## hydroxylated m-HfO₂(1̄11) with terminal and bridging OH coverages of 2.3 and 2.3 nm⁻², C atom (in C3H7Cl2Si; bonded to 2 H and 2 C) of reacted Si(nPr)Cl3 (split into C3H7Cl2Si (on Hf and O) and Cl (on Hf)), adsorption density 0.76 nm⁻²
r²SCAN on r²SCAN+rVV10 geometries results
remark: other products may be lower
Bader charge of C (ground state): 0.06 e
Bader charge of C (with the core hole, counting its charge): -1.06 e
adsorbate's gain of Bader electrons with the core hole (which overstates the charge transfer): 0.12

## the reaction CH3NC(CH3)N* → CH3C(N)NCH2* + H* on Cu(111)
RPBE//rev-vdW-DF2 results
activation barrier from the adsorbed reactant: 1.50 eV

## gaseous Ge(SiH3)4⁺, doublet, cation of: tetrakis(silyl)germane
ωB97X-D3(BJ) results
Hirshfeld charge on the Ge atom: 0.12 e
least positive Hirshfeld charge on one silyl ligand: 0.18 e
most positive Hirshfeld charge on one silyl ligand: 0.26 e
Hirshfeld spin population on the Ge atom: 0.40
lowest Hirshfeld spin population on one silyl ligand: 0.03
highest Hirshfeld spin population on one silyl ligand: 0.26

## gaseous Zr(NHMe)4, name: tetrakis(methylamido)zirconium
ωB97M-V//ωB97X-D3(BJ) results
remark: not checked against measurements
vertical ionization energy: 8.04 eV
adiabatic ionization energy: 7.24 eV

## RuScGe in No. 189, geometry optimized at the r²SCAN level
LAK + Boltzmann transport with a constant relaxation time results
remark: the same calculation in r2SCAN missed its lab check on Hall coefficients for a constant mean free path; the mean Hall coefficient's sign depends on the scattering that is assumed; so anisotropic that a polycrystal's value can lie far from the mean; numerically unsure, as it hardly conducts in one direction
ordinary weak-field Hall coefficient at 295 K (negative if electron-like) (field along a): 2.81 ×10⁻¹⁰ m³/C
ordinary weak-field Hall coefficient at 295 K (negative if electron-like) (field along c): 55.2 ×10⁻¹⁰ m³/C
ordinary weak-field Hall coefficient at 295 K (negative if electron-like) (averaged over directions): 20.3 ×10⁻¹⁰ m³/C

## the reaction Al(CH3CH(CH2)CH3)2Cl* → Al(CH3CH(CH2)CH3)Cl* + CH3CH(CH2)CH3* on Al-terminated θ-CuAl2(001)
r²SCAN+rVV10//rev-vdW-DF2 results
remark: this method puts whole depositions too far uphill
reaction energy (each species adsorbed separately): -0.05 eV

## gas-phase dissociative ionization e⁻ + ZnEt(OEt) → Zn(OEt) + C2H5⁺ + 2 e⁻
r²SCAN-D4//ωB97X-D3(BJ) results
remark: not checked against measurements
thermochemical threshold energy at 0 K: 11.01 eV

## c-boron nitride, O_N, charge 0, spin 1/2, about Td symmetry, nucleus: B with 4 N at 1.56 to 1.58 Å, 2.49 Å from the atom with the most spin, mean of 12 alike
HSE06 results
remark: this charge is never the stable one; may not be the lowest state of this charge; not fully relaxed; the cell is far too small for this state; in a test radical the isotropic part was over 25% off the all-electron value
isotropic ¹¹B hyperfine coupling a: 0.40 MHz
axial ¹¹B hyperfine coupling b (A∥ = a + 2b): 0.34 MHz